Calculations on C8H6N3NaO2 (C2/c) with r²SCAN+rVV10 shifted to the HSE06 gap yield a refractive index (589 nm, 29° from c) of 1.77, a refractive index along the b axis at 589 nm of 1.78 and a refractive index at 589 nm in a direction 25° from the a axis of 1.93.